DFT results

| compound | space group | method | cell volume per atom [Å3/atom] |
|---|---|---|---|
| LiBH4 | P42/n | r2SCAN | 8.5 |
| K3OsNb2O9 | P-3m1 | r2SCAN | 12.4 |